Calculated properties

[r²SCAN+rVV10] Si0.5Ge0.5(100), with OH on each dimer's Si and H on its Ge, on alternate sides of the row, C atom (in C4F6; bonded to F and 2 C, and to Ge of the surface) of reacted hexafluorobutadiene (inserted into a surface Ge-Si bond), coverage 0.82 per nm² (remark: one random arrangement of the alloy; other products may be lower): d(C–F) = 1.41 Å, d_min(C–C) = 1.49 Å, longest C-C bond distance = 1.53 Å, distance from adsorbate C to the bonded surface Ge atom = 2.06 Å, height above the topmost non-hydrogen atom of the adsorbate-free surface = 0.1 Å
[r²SCAN+rVV10] clean (010) surface of β-Ga2O3, C atom (in C4F5; bonded to F and 2 C, and to O of the surface) of reacted hexafluorobutadiene (split into F (on Ga) and C4F5 (on Ga and O)), coverage 0.73 per nm² (remark: the surface is metastable, as it has a lower form; other products may be lower): d(C–F) = 1.37 Å, d_min(C–C) = 1.57 Å, longest C-C bond distance = 1.59 Å, distance from adsorbate C to the bonded surface O atom = 1.37 Å, height above the topmost non-hydrogen atom of the adsorbate-free surface = 1.5 Å